When an ordered alloy with O substituting for 1 of 16 Si atoms in silicon (#227) (neutral Si15O cell of symmetry Imm2) is calculated with r²SCAN (remark: good to about 1 Å³), the volume change per O atom (from the pure host) is -3.5 Å³.